[VASP (PBE)] Sb in Si(001) at +0.5% strain under H at Δμ = −0.385 eV: surface free energy = 0.650 J/m², clearing threshold in Δμ = -0.950 eV, mean surface stress τ = 0.537 N/m, margin to a phase boundary = 0.25 eV, segregation energy E_seg = -1.38 eV